α-quartz SiO2 in P3221, As on Si's site next to Ga on Si's site, charge -1, spin 1/2, about C1 symmetry, nucleus: Ga with 4 O at 1.80 to 1.82 Å, part of the defect, 3.25 Å from the atom with the most spin by HSE06 (remark: this charge is never the stable one; the isotropic part lacks core polarization) -> isotropic hyperfine parameter a(⁶⁹Ga) 62.3 MHz, Ga-69 dipolar hyperfine constant A_dip (A∥ = A_iso + 2A_dip) 3.38 MHz
intermediate (IM) on the aqueous-phase pathway for Si–O bond breaking by H₃PO₄ in the Si(OH)₃-OSi(OH)₃ cluster model of SiO₂, 6 further explicit waters, etchant at 1 mol/L, associative path; at this point: adduct by B3LYP-D4/C-PCM -> Si–O(leaving group) distance 1.662 Å
Rh_6 on hydroxylated monoclinic HfO₂(1̄11), terminal OH density 2.3 nm⁻², bridging OH density 2.3 nm⁻², putative global minimum, unreacted with the surface by rev-vdW-DF2 (remark: the same calculation in r2SCAN+rVV10 missed its lab check; rests on an intact structure that is metastable against reacting with the surface) -> energy required to break up into separate 4- and 2-atom clusters on the surface 2.54 eV, energy required to break up into separate 3- and 3-atom clusters on the surface 3.89 eV
baddeleyite (ZrO₂), point defect Pt_Zr, charge +2, spin 1, about C1 symmetry, nucleus: Zr with 7 O at 2.05 to 2.28 Å, 3.72 Å from the atom with the most spin by PBEsol on HSE06 geometries (remark: a lower, rearranged state exists) -> Voronoi spin population of the atom 0.001 electrons
C-type Y₂O₃, point defect Bi_Y, charge -3, spin 1/2, on the Y site with 6 O at a mean 2.28 Å, about C1 symmetry, nucleus: O with 3 Y at 2.10 to 2.27 Å, 3.2 Å from the atom with the most spin by r2SCAN on HSE06 geometries (remark: this charge is never the stable one; in a test radical the isotropic part was over 25% off the all-electron value) -> isotropic part of the ¹⁷O hyperfine tensor -12.1 MHz, ¹⁷O anisotropic HFCC A_aniso (A∥ = A_iso + 2A_aniso) -4.49 MHz
reaction Ru(cymene)(chd)(g) + 5/2 (CH3)3CNH2(g) → Ru(s) + 47/4 C2H4(g) + 5/2 HCN(g), chd: 1,3-cyclohexadiene, cymene: p-cymene by optB88-vdW//rev-vdW-DF2 (remark: this method missed its lab check, putting depositions too far uphill) -> reaction energy from total electronic energies 12.62 eV, free energy of reaction, ΔGr, at 200 °C and a partial pressure of 1 bar for each gas 2.85 eV, free energy of reaction, ΔGr, at 300 °C and a partial pressure of 1 bar for each gas 1.05 eV, free energy of reaction, ΔGr, at 400 °C and a partial pressure of 1 bar for each gas -0.73 eV
polar o-ZrO₂ co-doped on the cation sublattice with La (6.25%) and Nb (6.25%), (001) film, biaxial strain ε = -2%, one Zr₂₈La₂Nb₂O₆₄ quasirandom cell, lowest-lying unconstrained +P to −P path found, 32 f.u. by r2SCAN+rVV10 -> saddle-point volume per cation site 33.68 Å^3, theoretical band gap (at the transition state) 3.58 eV
(111) face of bare iridium, ordered monolayer of the amine C12H27N (R-NH2 → RNH2*, R = dodecyl), 4.49 molecules/nm², 2 per cell by r2SCAN+rVV10 on rev-vdW-DF2 geometries (remark: not checked against measurements; a thicker slab probably binds a little more strongly) -> energy change per molecule on reaction of the gas with the uncoated surface (negative if energy is released) -2.14 eV
surface reaction Ti(CH₃)Cl* → TiCl* + CH₃* on C54 TiSi₂(131) (Si/Ti termination, a < b < c setting) by RPBE//rev-vdW-DF2 (remark: the surface itself rearranges) -> reaction barrier measured from the adsorbed reactant 1.34 eV
hexagonal TaN in P6̄2m, No. 189, dissolved Pd, element-rich limits at μi = μi(pure element) or where a vacancy formation energy reaches zero, other compounds neglected by RPBE on r2SCAN geometries (remark: not checked against measurements; may not be converged with the cell's size; this route is in doubt) -> equilibrium interstitial diffusion activation energy Q in the Ta-rich limit, measured from its lowest-energy site 6.89 eV, equilibrium interstitial diffusion activation energy Q in the N-rich limit, measured from its lowest-energy site 8.86 eV
N₂H₄(ads) on Cl-precovered Rh(211) with an Cl areal density of 5.6 × 10^14 cm⁻², surface cell area 1.07 nm² by rev-vdW-DF2 (remark: this method missed its lab check on clean surfaces) -> surface binding energy of the adsorbate, Eb (negative if bound) -1.85 eV, ΔE_ads relative to the clean surface (positive = weaker adsorption) -0.07 eV
hydroxylated α-Al₂O₃(0001) (15.3 bridging OH/nm²), N atom (in a molecule with no bond to the surface; bonded to 2 N; accepting an H bond from O) of intact adsorbed benzotriazole, coverage 0.73 × 10¹⁴ cm⁻² by r2SCAN on r2SCAN+rVV10 geometries -> Q_Bader of N (ground state) -0.08 e, Bader atomic charge q(N) in the core-hole final state, hole charge counted -0.36 e, extra electrons in the adsorbate's Bader volumes with the core hole relative to the ground state (overestimate of charge transfer) 0.10
Si(100)-(2×1) surface with every surface dimer terminated by one H per atom, etch step (*Si)SiCl3 + Cl(g) → *Si• + SiCl4(g) (Cl• breaking the last Si-Si back bond; once the site has reacted with 2 HCl), 1.18 nm² surface cell by HSE06-D3(BJ)//r2SCAN+rVV10 (remark: this method missed its lab check on barriers; a barrierless path may exist; its electronic state is in doubt; semilocal DFT tends to lower or remove radicals' barriers; the path was followed in a higher electronic state) -> activation barrier relative to the adsorbed state 0.48 eV, ETS − E_products(ads) 2.74 eV
a rearranged form of fluorinated wurtzite ZnO(10-10), with F, after adsorbing 0.7 HF per nm², 1.34 nm² cell by r2SCAN+rVV10 (remark: a rebuilt layer, which a real surface needn't reach) -> ΔE_vac vs. the unmodified surface (referenced to the potential deep in the slab) -0.03 eV
hexagonal SiC in P6₃mc, No. 186, Ta on Si's site at the Si core of the basal 30° Shockley partial, 4H polytype, Burgers vector 1/3⟨1-100⟩, line along ⟨11-20⟩, glide plane (0001), core structure: glide set, with its core atoms paired along the line, one defect per 12.3 Å of line by r2SCAN (remark: not checked against measurements) -> charge transition level ε(+1/0) at the dislocation core, relative to the bulk VBM 1.76 eV, Fermi level above the bulk VBM at which the defect in the bulk changes between charge states +1 and 0 2.18 eV
GaN, Si_Ga–Nᵢ pair, charge +1, spin 1/2, about Cs symmetry, nucleus: Si with 4 N at 1.69 to 1.78 Å, part of the defect, 2.61 Å from the atom with the most spin by HSE06 (remark: the isotropic part lacks core polarization) -> isotropic ²⁹Si hyperfine parameter A_iso -103 MHz, axial component b of the ²⁹Si hyperfine tensor (A∥ = a + 2b) -8.67 MHz
a-Al₂O₃/a-InGaZnO₄ stack, added W atom (bonded to 4 O at 1.74 to 1.82 Å; 1.4 Å into the amorphous InGaZnO4 from the interface) at W on Ga's site with added F (charge +2; at the interface) in a stack by PBEsol ΔSCF on HSE06 geometries (remark: atoms' shifts narrowly missed their lab check; one small model of the interface; includes a wider rearrangement of the stack; atoms move off their sites; a final state kept from drawing electrons into an empty level) -> W 4f7/2 BE vs. amorphous InGaZnO₄ VBM (calibrated to one measured line) 33.55 eV
XeF₂ on the clean bixbyite In₂O₃(111) surface, coverage 0.56 per nm², reacted: split into XeF (on O) and F (on In), 1 Xe-F bond opened by RPBE-D3//r2SCAN+rVV10 (remark: not checked against measurements; other products may be lower) -> adsorption energy of the reacted state relative to the gas-phase molecule (negative if exothermic) -1.73 eV
clean (110) surface of molybdenum, band of the antisymmetric Si-C stretch of CH3 bonded to Mo and Si (one mode per cell) at the reacting site before the step Cl* + SiMe3* → SiMe3Cl (earlier: SiMe3Cl dissociates at its bond to Cl), cell area 1.1 nm² by rev-vdW-DF2 -> d_avg of the bonds involved in the stretching mode 1.927 Å
the gas-phase protolysis WBr3Cl2 + HCl → WBr2Cl3 + HBr by PBE0-D3(BJ)//ωB97X-D3(BJ) (remark: the same calculation in ωB97M-V missed its lab check on activation energies; the saddle lies below the separated products; strong spin-orbit coupling is left out) -> enthalpy barrier at 298 K with respect to the free reactants on the doublet potential energy surface -0.7 kJ mol⁻¹
InP, point defect Asᵢ, charge state q = 0, spin S = 1/2, defect density 1×10²⁰ cm⁻³ by r2SCAN + T-matrix and Boltzmann transport (remark: this method missed its lab check; leaves out scattering by the defect's spin or reorientation; its structure depends on the supercell's size) -> average phonon-defect scattering rate at 0.5 THz 0.51 ns⁻¹, average phonon-defect scattering rate at 1 THz 50 ns⁻¹, average phonon-defect scattering rate at 1.5 THz 120 ns⁻¹, average phonon-defect scattering rate at 2 THz 84 ns⁻¹, average phonon-defect scattering rate at 3 THz 52 ns⁻¹
amorphous In-Zn-O with In:Zn = 2:1, O atom (bonded to 2 In and 1 Zn; 3.32 Å from the defect) at an O vacancy with one H 2.7 Å away (charge -1; as H on metal; the missing O was bonded to 3 In and 1 Zn; the metals nearest to the vacant site are In at 1.5 Å, In at 2.1 Å, Zn at 2.2 Å, In at 2.4 Å and In at 3.7 Å) by r2SCAN (remark: not checked against measurements; a learned potential made the glass; it may ionize in a larger cell; metals trap two of the electrons, and in HSE06 such forms are almost never as stable as charge +1; without the cell's charged background, about 0.2 eV higher per unit of positive charge; with the core hole its sign may differ) -> O 1s binding energy shift without final-state effects, relative to the O average in the defect-free film -0.22 eV, initial-state O 1s core-level binding energy shift relative to the same atom in the defect-free structure -0.24 eV
bare IrO₂(110) surface, etch step *Ir + *OH + HF(g) → *Ir-F + H2O(g) (HF turning OH into H2O; once the site has reacted with 1 HF), 1.20 nm² surface cell by RPBE//r2SCAN+rVV10 (remark: not checked against measurements; its electronic state is in doubt; other bonds change too; the saddle covers only part of the step) -> ETS − E_products(ads) 0.13 eV
SiHMe3 adsorbed on hydroxylated β-Ga2O3(010), with 5.8 terminal OH and 5.8 bridging OH per nm², adsorbed without dissociation, 0.73/nm² by RPBE-D3//r2SCAN+rVV10 (remark: not checked against measurements) -> adsorption energy, negative when adsorption is favourable -0.58 eV